DFT results

Calculations on Rh2Al2Si in P-3m1 with PBEsol yield a D(E) averaged from about 0.2 eV below to about 0.2 eV above EF of 0.389 states/eV per atom, a modulus of rigidity (Hill average) of 75.96 GPa, an E_VRH of 199.8 GPa, a stiffness matrix element C11 of 275.0 GPa, a stiffness matrix element C12 of 151.5 GPa and a stiffness matrix element C13 of 118.5 GPa.
Calculations on TiScBr6 in R-3 with r2SCAN+D3(BJ) (remark: doubtful: the run may have ended in a false, metastable or unconverged electronic or spin state) yield a D(E) averaged from about 0.2 eV below to about 0.2 eV above EF of 0.594 states/eV per atom.
With AM05, we obtain for Mo in Im-3m (+2.4% uniaxial deformation along [001], cell otherwise fixed) a D(E) averaged from about 0.2 eV below to about 0.2 eV above EF of 0.625 states/eV per atom, a mean Fermi speed of 7.843 10⁵ m/s and a σ_uniaxial (tensile > 0) of 11.32 GPa.
Calculations on NiPd2Fe in P4/mmm (+2% (001) biaxial strain) with r2SCAN yield a D(E) averaged from about 0.2 eV below to about 0.2 eV above EF of 0.646 states/eV per atom, a mean Fermi speed of 3.380 10⁵ m/s, a spin polarization ratio near the Fermi energy of -64.98 %, a largest local spin magnetic moment μ_spin of 3.506 μB, an atomic orbital magnetic moment (most magnetic element) of 0.054 μB and an energy relative to the unstrained structure of 5.735 meV/atom.